First-principles data

Formula; Space group; Functional; Excess of the least direct gap over the band gap by DD-r2SCANH [eV]
Mg2RuH4; #63; DD-r2SCANH with spin-orbit coupling; 1.32
Mg2GaTe2I3; #156; DD-r2SCANH with spin-orbit coupling; 0.00
SrLaBr5; #14; DD-r2SCANH with spin-orbit coupling; 0.18
Rb2Ba2CeO5; #5; DD-r2SCANH with spin-orbit coupling; 0.05
TlSbO3; #163; DD-r2SCANH with spin-orbit coupling; 0.05
La2HgS2Br4; C2/m; DD-r2SCANH with spin-orbit coupling; 0.00
Ca4MgSi2N6; C2/m; DD-r2SCANH; 0.42
LaBiO2Cl2; P4mm; DD-r2SCANH with spin-orbit coupling; 0.33
potassium hexafluoroaurate (KAuF6); #148; DD-r2SCANH with spin-orbit coupling; 0.03
Pb2MgTeO6; #146; DD-r2SCANH with spin-orbit coupling; 0.00
RbTl3Cr2O8; #11; DD-r2SCANH with spin-orbit coupling; 0.24
LiAgSn2Te3; #160; DD-r2SCANH with spin-orbit coupling; 0.00